Relaxed structures from a DFT study of these cases:
- the sublimation Nb2(C3H9NSi)2(NMe2)6(s) → Nb2(C3H9NSi)2(NMe2)6(g) (C3H9NSi has SMILES C[Si](C)(C)[N-2]); molecular crystal, hypothetical packing copied from the Ta analogue
- the sublimation 1/2 Nb2(C3H9NSi)2(NMe2)6(s) → NbC9H27N4Si(g) (C3H9NSi has SMILES C[Si](C)(C)[N-2]); molecular crystal, hypothetical packing copied from the Ta analogue
- solid Nb2(C3H9NSi)2(NMe2)6 (C3H9NSi has SMILES C[Si](C)(C)[N-2]); molecular crystal, hypothetical packing copied from the Ta analogue
- gaseous Nb2(C3H9NSi)2(NMe2)6 (C3H9NSi has SMILES C[Si](C)(C)[N-2]); hypothetical packing copied from the Ta analogue
- gaseous NbC9H27N4Si, the monomer of Nb2(C3H9NSi)2(NMe2)6 (C3H9NSi has SMILES C[Si](C)(C)[N-2]); hypothetical packing copied from the Ta analogue

They can include metastable forms, forms that only their symmetry keeps from distorting, and reference structures, such as a clean host or a free molecule. Many lattices were held, and may come from another functional.

The crystal (NbC9H27N4Si), relaxed in rev-vdW-DF2 with the lattice free:
{"group": "P-1", "cell": {"a": 17.311, "b": 17.366, "c": 18.73, "alpha": 81.05, "beta": 71.96, "gamma": 60.2}, "sites": [["C", "2i", 0.0052, 0.2429, 0.6272], ["C", "2i", 0.0248, 0.1709, 0.3258], ["C", "2i", 0.0273, 0.8259, 0.1818], ["C", "2i", 0.059, 0.189, 0.4348], ["C", "2i", 0.0679, 0.1779, 0.9357], ["C", "2i", 0.0813, 0.5563, 0.3588], ["C", "2i", 0.0847, 0.5431, 0.6687], ["C", "2i", 0.0923, 0.38, 0.9631], ["C", "2i", 0.0974, 0.4876, 0.1719], ["C", "2i", 0.106, 0.3402, 0.5332], ["C", "2i", 0.1068, 0.0135, 0.1683], ["C", "2i", 0.1127, 0.7672, 0.8654], ["C", "2i", 0.118, 0.2532, 0.1475], ["C", "2i", 0.1182, 0.896, 0.3539], ["C", "2i", 0.1256, 0.5721, 0.0619], ["C", "2i", 0.1292, 0.9109, 0.6899], ["C", "2i", 0.1368, 0.5091, 0.8515], ["C", "2i", 0.1409, 0.9208, 0.8895], ["C", "2i", 0.1488, 0.6784, 0.1801], ["C", "2i", 0.1612, 0.3013, 0.3171], ["C", "2i", 0.181, 0.9503, 0.4616], ["C", "2i", 0.2075, 0.4702, 0.5592], ["C", "2i", 0.2108, 0.1472, 0.8426], ["C", "2i", 0.217, 0.9764, 0.6996], ["C", "2i", 0.2175, 0.7487, 0.9752], ["C", "2i", 0.2283, 0.9457, 0.0564], ["C", "2i", 0.2499, 0.6511, 0.6864], ["C", "2i", 0.2586, 0.1512, 0.6412], ["C", "2i", 0.2787, 0.7306, 0.5731], ["C", "2i", 0.2824, 0.1214, 0.0322], ["C", "2i", 0.2897, 0.3231, 0.8739], ["C", "2i", 0.297, 0.773, 0.1719], ["C", "2i", 0.313, 0.2298, 0.1202], ["C", "2i", 0.315, 0.7834, 0.3689], ["C", "2i", 0.3155, 0.0782, 0.4339], ["C", "2i", 0.3209, 0.2153, 0.3076], ["C", "2i", 0.3363, 0.4426, 0.3613], ["C", "2i", 0.3453, 0.405, 0.6766], ["C", "2i", 0.3487, 0.2151, 0.5616], ["C", "2i", 0.3601, 0.5198, 0.841], ["C", "2i", 0.3628, 0.4137, 0.1675], ["C", "2i", 0.3904, 0.5343, 0.1664], ["C", "2i", 0.3918, 0.8741, 0.5715], ["C", "2i", 0.4036, 0.526, 0.9492], ["C", "2i", 0.4082, 0.2491, 0.6882], ["C", "2i", 0.4084, 0.9523, 0.3537], ["C", "2i", 0.4122, 0.8314, 0.854], ["C", "2i", 0.4442, 0.7463, 0.1739], ["C", "2i", 0.4591, 0.5274, 0.3449], ["C", "2i", 0.4616, 0.7203, 0.9473], ["C", "2i", 0.4725, 0.3771, 0.4545], ["C", "2i", 0.4787, 0.9663, 0.1508], ["C", "2i", 0.48, 0.8832, 0.0594], ["C", "2i", 0.4933, 0.8127, 0.6501], ["H", "2i", 0.0077, 0.7805, 0.0497], ["H", "2i", 0.0128, 0.8656, 0.6426], ["H", "2i", 0.0131, 0.262, 0.4361], ["H", "2i", 0.0169, 0.1587, 0.4708], ["H", "2i", 0.0181, 0.424, 0.9689], ["H", "2i", 0.0236, 0.7467, 0.4206], ["H", "2i", 0.0267, 0.7575, 0.6725], ["H", "2i", 0.0306, 0.5706, 0.6383], ["H", "2i", 0.0399, 0.8425, 0.2307], ["H", "2i", 0.046, 0.1312, 0.8159], ["H", "2i", 0.0462, 0.7592, 0.3217], ["H", "2i", 0.0467, 0.7974, 0.9095], ["H", "2i", 0.0535, 0.1497, 0.2669], ["H", "2i", 0.0535, 0.5353, 0.7282], ["H", "2i", 0.0576, 0.9627, 0.3578], ["H", "2i", 0.0577, 0.4924, 0.231], ["H", "2i", 0.0635, 0.5515, 0.8521], ["H", "2i", 0.0676, 0.1772, 0.6203], ["H", "2i", 0.0687, 0.0775, 0.1413], ["H", "2i", 0.0691, 0.4989, 0.3633], ["H", "2i", 0.0696, 0.8434, 0.1308], ["H", "2i", 0.0706, 0.3463, 0.4911], ["H", "2i", 0.0721, 0.9495, 0.7388], ["H", "2i", 0.0767, 0.2218, 0.146], ["H", "2i", 0.0789, 0.9696, 0.1637], ["H", "2i", 0.0835, 0.1078, 0.9344], ["H", "2i", 0.0866, 0.942, 0.9434], ["H", "2i", 0.0894, 0.4422, 0.1427], ["H", "2i", 0.0909, 0.2844, 0.2031], ["H", "2i", 0.0917, 0.0252, 0.2282], ["H", "2i", 0.0929, 0.1834, 0.9817], ["H", "2i", 0.0966, 0.3009, 0.3217], ["H", "2i", 0.0975, 0.8548, 0.3984], ["H", "2i", 0.0977, 0.7913, 0.8107], ["H", "2i", 0.0994, 0.6375, 0.0344], ["H", "2i", 0.1034, 0.3117, 0.9755], ["H", "2i", 0.1058, 0.3063, 0.1049], ["H", "2i", 0.1081, 0.9554, 0.8441], ["H", "2i", 0.1083, 0.593, 0.6647], ["H", "2i", 0.1106, 0.3993, 0.0064], ["H", "2i", 0.1129, 0.9516, 0.6392], ["H", "2i", 0.1139, 0.1748, 0.4605], ["H", "2i", 0.1143, 0.5488, 0.4031], ["H", "2i", 0.1182, 0.3977, 0.526], ["H", "2i", 0.1199, 0.0165, 0.4671], ["H", "2i", 0.1278, 0.849, 0.687], ["H", "2i", 0.13, 0.5241, 0.0261], ["H", "2i", 0.1316, 0.5521, 0.3043], ["H", "2i", 0.1337, 0.8672, 0.2995], ["H", "2i", 0.1384, 0.6948, 0.8677], ["H", "2i", 0.1483, 0.5336, 0.8962], ["H", "2i", 0.1517, 0.3362, 0.3666], ["H", "2i", 0.1529, 0.7829, 0.0198], ["H", "2i", 0.1582, 0.5016, 0.5241], ["H", "2i", 0.1615, 0.9072, 0.5047], ["H", "2i", 0.1619, 0.0167, 0.7483], ["H", "2i", 0.1629, 0.6901, 0.2303], ["H", "2i", 0.1702, 0.6074, 0.1791], ["H", "2i", 0.1716, 0.4566, 0.17], ["H", "2i", 0.1735, 0.3419, 0.2673], ["H", "2i", 0.1738, 0.2799, 0.5201], ["H", "2i", 0.1781, 0.6757, 0.6836], ["H", "2i", 0.1795, 0.5192, 0.7972], ["H", "2i", 0.1898, 0.002, 0.0223], ["H", "2i", 0.1908, 0.943, 0.8887], ["H", "2i", 0.1941, 0.6938, 0.1305], ["H", "2i", 0.1971, 0.5507, 0.0633], ["H", "2i", 0.1985, 0.1613, 0.689], ["H", "2i", 0.2025, 0.0175, 0.6488], ["H", "2i", 0.206, 0.7619, 0.5703], ["H", "2i", 0.2099, 0.8933, 0.0551], ["H", "2i", 0.226, 0.8225, 0.1712], ["H", "2i", 0.228, 0.0787, 0.8312], ["H", "2i", 0.2356, 0.9563, 0.4747], ["H", "2i", 0.2372, 0.0964, 0.0269], ["H", "2i", 0.2381, 0.6775, 0.9791], ["H", "2i", 0.2385, 0.5137, 0.5565], ["H", "2i", 0.2415, 0.1425, 0.888], ["H", "2i", 0.2447, 0.1721, 0.792], ["H", "2i", 0.2464, 0.137, 0.5911], ["H", "2i", 0.2495, 0.6418, 0.7458], ["H", "2i", 0.2576, 0.1463, 0.4414], ["H", "2i", 0.263, 0.4062, 0.5335], ["H", "2i", 0.2715, 0.7568, 0.9874], ["H", "2i", 0.2792, 0.1734, 0.9893], ["H", "2i", 0.2835, 0.9653, 0.7046], ["H", "2i", 0.284, 0.2761, 0.1669], ["H", "2i", 0.2843, 0.4682, 0.6717], ["H", "2i", 0.2853, 0.49, 0.407], ["H", "2i", 0.2872, 0.5384, 0.8717], ["H", "2i", 0.2899, 0.7477, 0.4163], ["H", "2i", 0.2927, 0.7289, 0.2212], ["H", "2i", 0.2935, 0.338, 0.9277], ["H", "2i", 0.2936, 0.5858, 0.6579], ["H", "2i", 0.2992, 0.4446, 0.2145], ["H", "2i", 0.3025, 0.0391, 0.4846], ["H", "2i", 0.3026, 0.92, 0.0286], ["H", "2i", 0.3073, 0.7751, 0.5451], ["H", "2i", 0.3126, 0.2684, 0.0674], ["H", "2i", 0.3129, 0.2459, 0.3591], ["H", "2i", 0.3154, 0.251, 0.872], ["H", "2i", 0.3179, 0.6682, 0.5401], ["H", "2i", 0.3184, 0.473, 0.3088], ["H", "2i", 0.3204, 0.0908, 0.6519], ["H", "2i", 0.3252, 0.8878, 0.5648], ["H", "2i", 0.3281, 0.3825, 0.3715], ["H", "2i", 0.3294, 0.7303, 0.1213], ["H", "2i", 0.3301, 0.5654, 0.2158], ["H", "2i", 0.3303, 0.2119, 0.5106], ["H", "2i", 0.3355, 0.5367, 0.987], ["H", "2i", 0.336, 0.7469, 0.3174], ["H", "2i", 0.3362, 0.2567, 0.2599], ["H", "2i", 0.3372, 0.3395, 0.8283], ["H", "2i", 0.3404, 0.4368, 0.1148], ["H", "2i", 0.3539, 0.0664, 0.0193], ["H", "2i", 0.3551, 0.8773, 0.8991], ["H", "2i", 0.3634, 0.5402, 0.7821], ["H", "2i", 0.3638, 0.5623, 0.1161], ["H", "2i", 0.3657, 0.4094, 0.726], ["H", "2i", 0.3658, 0.2694, 0.5541], ["H", "2i", 0.3772, 0.7803, 0.3764], ["H", "2i", 0.3791, 0.0808, 0.4318], ["H", "2i", 0.3811, 0.1486, 0.301], ["H", "2i", 0.3858, 0.1827, 0.1188], ["H", "2i", 0.388, 0.848, 0.8032], ["H", "2i", 0.39, 0.3415, 0.1718], ["H", "2i", 0.39, 0.9386, 0.5732], ["H", "2i", 0.3953, 0.1922, 0.6951], ["H", "2i", 0.4005, 0.4463, 0.8426], ["H", "2i", 0.4009, 0.7607, 0.9933], ["H", "2i", 0.4041, 0.3968, 0.6267], ["H", "2i", 0.405, 0.575, 0.3896], ["H", "2i", 0.4072, 0.9089, 0.4039], ["H", "2i", 0.4122, 0.1516, 0.564], ["H", "2i", 0.4146, 0.9179, 0.3061], ["H", "2i", 0.4149, 0.4257, 0.4969], ["H", "2i", 0.4294, 0.5584, 0.9747], ["H", "2i", 0.4331, 0.2494, 0.736], ["H", "2i", 0.4369, 0.0087, 0.2007], ["H", "2i", 0.4404, 0.5559, 0.1658], ["H", "2i", 0.4434, 0.8538, 0.0448], ["H", "2i", 0.445, 0.6983, 0.2208], ["H", "2i", 0.4469, 0.839, 0.5204], ["H", "2i", 0.4472, 0.2153, 0.4005], ["H", "2i", 0.448, 0.559, 0.2906], ["H", "2i", 0.4504, 0.171, 0.9384], ["H", "2i", 0.4511, 0.4534, 0.9476], ["H", "2i", 0.4562, 0.0878, 0.8377], ["H", "2i", 0.4629, 0.6303, 0.5394], ["H", "2i", 0.466, 0.2387, 0.6368], ["H", "2i", 0.471, 0.8452, 0.8432], ["H", "2i", 0.4718, 0.9589, 0.3426], ["H", "2i", 0.473, 0.3128, 0.4682], ["H", "2i", 0.4737, 0.4826, 0.6524], ["H", "2i", 0.4787, 0.707, 0.1211], ["H", "2i", 0.4824, 0.2649, 0.0546], ["H", "2i", 0.4843, 0.8784, 0.6605], ["H", "2i", 0.485, 0.6499, 0.9624], ["H", "2i", 0.4863, 0.7751, 0.1786], ["H", "2i", 0.4877, 0.2312, 0.3023], ["H", "2i", 0.4909, 0.9281, 0.0129], ["H", "2i", 0.4985, 0.007, 0.1045], ["N", "2i", 0.0517, 0.7328, 0.1816], ["N", "2i", 0.0665, 0.5748, 0.1369], ["N", "2i", 0.0805, 0.325, 0.7006], ["N", "2i", 0.097, 0.1554, 0.3586], ["N", "2i", 0.1113, 0.2053, 0.8643], ["N", "2i", 0.1463, 0.3514, 0.7977], ["N", "2i", 0.161, 0.4592, 0.636], ["N", "2i", 0.2056, 0.9733, 0.1327], ["N", "2i", 0.2184, 0.8927, 0.6959], ["N", "2i", 0.2377, 0.2115, 0.3115], ["N", "2i", 0.2534, 0.9641, 0.2944], ["N", "2i", 0.2613, 0.0881, 0.1972], ["N", "2i", 0.273, 0.2282, 0.6285], ["N", "2i", 0.284, 0.7128, 0.6502], ["N", "2i", 0.3011, 0.7518, 0.8101], ["N", "2i", 0.3255, 0.3317, 0.6835], ["N", "2i", 0.3259, 0.0381, 0.3666], ["N", "2i", 0.3506, 0.815, 0.1751], ["N", "2i", 0.3961, 0.5607, 0.8746], ["N", "2i", 0.4104, 0.8214, 0.6384], ["N", "2i", 0.4279, 0.9312, 0.13], ["N", "2i", 0.4315, 0.438, 0.1687], ["N", "2i", 0.4383, 0.7395, 0.8761], ["N", "2i", 0.4578, 0.6546, 0.7127], ["Nb", "2i", 0.0393, 0.3154, 0.8093], ["Nb", "2i", 0.1992, 0.3427, 0.6893], ["Nb", "2i", 0.2317, 0.0967, 0.3057], ["Nb", "2i", 0.2989, 0.9507, 0.1857], ["Nb", "2i", 0.3287, 0.7686, 0.7015], ["Nb", "2i", 0.4359, 0.6494, 0.8211], ["Si", "2i", 0.0306, 0.3359, 0.6296], ["Si", "2i", 0.1664, 0.3884, 0.8675], ["Si", "2i", 0.1983, 0.7962, 0.8808], ["Si", "2i", 0.2202, 0.9007, 0.3657], ["Si", "2i", 0.245, 0.1696, 0.1282], ["Si", "2i", 0.4558, 0.419, 0.3582]]}

A free molecule (18 C, 54 H, 8 N, 2 Nb and 2 Si atoms), relaxed in rev-vdW-DF2:
84
pbc="F F F"
H -4.031 1.298 2.733
H -4.227 0.64 1.082
H -3.946 2.387 1.32
H -1.627 3.152 1.975
H -0.427 1.885 2.381
H -1.843 2.143 3.435
H -2.187 -3.387 0.66
H -2.044 -3.771 2.397
H -3.632 -3.345 1.722
H -3.807 -1.626 3.434
H -2.539 -0.364 3.558
H -2.189 -2.044 4.042
H -4.379 -1.147 -1.571
H -4.229 -1.422 0.192
H -3.985 -2.771 -0.951
H -1.888 -2.888 -2.244
H -0.799 -1.465 -2.241
H -2.419 -1.351 -2.977
H 1.384 -3.328 -1.988
H 0.461 -2.692 -0.588
H 2.025 -3.511 -0.333
H 4.095 -2.352 -0.811
H 4.048 -0.802 -1.705
H 3.572 -2.32 -2.515
H 1.789 0.635 -4.532
H 1.843 -0.851 -3.545
H 3.36 -0.012 -4.008
H 3.852 2.174 -3.061
H 2.743 2.884 -1.842
H 2.247 2.765 -3.551
H 2.109 2.786 2.067
H 0.81 2.837 0.834
H 2.321 3.75 0.577
H 4.344 2.554 -0.111
H 4.341 0.766 -0.125
H 4.273 1.648 1.426
H -0.269 -3.094 3.366
H 1.44 -3.555 3.53
H 0.618 -3.731 1.961
H 3.403 -2.121 1.346
H 3.588 -0.467 1.976
H 3.597 -1.849 3.093
H 1.372 0.773 3.757
H 1.472 -0.657 4.812
H -0.103 -0.148 4.155
H -0.992 3.91 -0.569
H -1.169 4.382 -2.276
H 0.397 3.783 -1.68
H 0.178 1.972 -4.13
H -1.555 2.147 -4.488
H -0.877 0.539 -4.134
H -3.506 0.857 -2.206
H -3.537 2.595 -2.585
H -3.459 2.058 -0.893
N -2.244 1.156 1.6
N -2.292 -1.707 1.942
N -2.394 -1.358 -0.859
N 2.159 -1.549 -1.12
N 2.229 0.93 -2.471
N 2.471 1.651 0.311
N 0.465 -0.677 1.028
N -0.459 0.76 -0.972
C -3.676 1.376 1.686
C -1.496 2.127 2.381
C -2.547 -3.113 1.662
C -2.724 -1.414 3.3
C -3.809 -1.688 -0.788
C -1.842 -1.785 -2.133
C 1.469 -2.822 -1.003
C 3.529 -1.759 -1.559
C 2.305 0.136 -3.689
C 2.791 2.246 -2.734
C 1.896 2.807 0.978
C 3.922 1.652 0.375
C 0.702 -3.092 2.853
C 3.135 -1.449 2.175
C 0.97 -0.241 3.922
C -0.693 3.653 -1.599
C -0.823 1.605 -3.865
C -3.104 1.838 -1.91
Si 1.267 -1.346 2.42
Si -1.223 1.896 -2.046
Nb -1.41 -0.372 0.623
Nb 1.404 0.287 -0.68

A free molecule (18 C, 54 H, 8 N, 2 Nb and 2 Si atoms), relaxed in rev-vdW-DF2:
84
pbc="F F F"
H 3.451 3.514 1.052
H 1.849 3.546 1.844
H 2.071 4.31 0.246
H 2.323 2.812 -1.776
H 2.471 1.05 -1.482
H 3.77 2.156 -0.957
H 3.956 1.217 1.452
H 4.039 1.5 3.222
H 4.329 -0.127 2.564
H 2.648 -0.993 4.023
H 0.976 -0.374 3.953
H 2.286 0.624 4.664
H -0.759 3.046 3.622
H 0.938 2.473 3.599
H -0.266 1.675 4.65
H -1.926 0.157 3.638
H -2.091 0.135 1.853
H -2.51 1.604 2.773
H -2.306 -2.73 2.049
H -0.743 -1.858 1.955
H -0.804 -3.619 1.68
H -1.618 -4.491 -0.428
H -2.447 -3.391 -1.572
H -3.196 -3.779 0.002
H -4.766 -0.294 -1.178
H -3.85 -1.373 -0.091
H -4.555 -2.004 -1.616
H -2.227 -0.166 -3.775
H -3.821 0.436 -3.247
H -3.647 -1.262 -3.747
H -0.823 -1.916 -4.585
H -0.888 -2.962 -3.136
H 0.675 -2.64 -3.937
H 1.72 -0.354 -3.657
H 0.741 0.903 -2.835
H 0.24 0.281 -4.432
H 3.29 -2.155 2.352
H 3.115 -3.81 1.726
H 1.728 -2.997 2.492
H 0.631 -4.177 -0.35
H 1.234 -3.463 -1.866
H 2.313 -4.456 -0.86
H 3.437 -1.27 -1.772
H 4.425 -2.359 -0.769
H 4.09 -0.701 -0.213
H -4.072 3.228 -0.439
H -3.896 1.679 0.422
H -4.033 1.703 -1.353
H -1.537 3.627 1.567
H -1.834 4.747 0.217
H -0.204 4.09 0.481
H -0.259 3.202 -2.499
H -1.891 3.9 -2.637
H -1.602 2.213 -3.131
N 2.012 2.192 0.23
N 2.292 0.492 2.541
N -0.434 1.233 2.573
N -1.545 -2.436 0.086
N -2.811 -0.807 -1.844
N -0.1 -1.029 -2.799
N 0.903 -0.939 0.189
N -0.854 0.969 -0.256
C 2.359 3.445 0.876
C 2.671 2.041 -1.057
C 3.713 0.787 2.432
C 2.033 -0.089 3.851
C -0.11 2.146 3.657
C -1.798 0.754 2.711
C -1.34 -2.662 1.507
C -2.233 -3.571 -0.509
C -4.046 -1.135 -1.146
C -3.131 -0.434 -3.213
C -0.295 -2.19 -3.649
C 0.688 0 -3.456
C 2.601 -2.84 1.839
C 1.504 -3.706 -0.828
C 3.655 -1.569 -0.733
C -3.607 2.228 -0.487
C -1.275 3.845 0.521
C -1.333 2.981 -2.387
Si 2.102 -2.199 0.138
Si -1.737 2.421 -0.629
Nb 0.862 0.793 1.07
Nb -0.921 -0.829 -0.991

A free molecule (9 C, 27 H, 4 N, 1 Nb and 1 Si atoms), relaxed in rev-vdW-DF2:
42
pbc="F F F"
H 2.598 -3.226 0.481
H 0.993 -3.223 1.25
H 2.434 -2.769 2.203
H 3.566 -0.578 1.686
H 2.861 0.454 0.405
H 3.705 -1.065 -0.027
H -1.477 -3.133 0.967
H -2.773 -3.104 -0.252
H -1.29 -4.059 -0.548
H -0.946 -2.783 -2.693
H -0.87 -0.997 -2.608
H -2.427 -1.844 -2.36
H -0.571 -0.686 4.073
H -0.409 -2.042 2.932
H -2.032 -1.52 3.464
H -2.904 0.696 2.641
H -1.874 1.646 1.528
H -1.428 1.493 3.254
H 0.329 1.325 -3.723
H -0.216 3.016 -3.834
H -1.342 1.753 -3.277
H -1.886 3.419 -0.691
H -0.532 3.899 0.363
H -0.736 4.668 -1.231
H 2.395 3.133 -0.415
H 2.182 3.873 -2.021
H 2.707 2.176 -1.885
N 0.097 0.912 -0.559
N 1.768 -1.298 0.818
N -1.053 -1.954 -0.742
N -1.086 -0.232 2.061
C 1.955 -2.686 1.205
C 3.031 -0.586 0.714
C -1.672 -3.111 -0.118
C -1.335 -1.888 -2.167
C -1.023 -1.159 3.178
C -1.857 0.957 2.382
C -0.295 2.092 -3.238
C -0.825 3.715 -0.684
C 2.05 2.943 -1.444
Si 0.253 2.38 -1.459
Nb -0.064 -0.606 0.371
